First-principles data

| Compound | System | Functional | Shortest adsorbate–surface N–Ru distance [Å] |
|---|---|---|---|
| NMe3 adsorbed on bare RuAl(110) | coverage 1.00 × 10¹⁴ cm⁻², molecular state | vdW-DF2 | 2.55 |
| NH3 adsorbed on the bare (0001) facet of Ru | coverage 0.99 × 10¹⁴ cm⁻², molecular state | vdW-DF2 | 2.29 |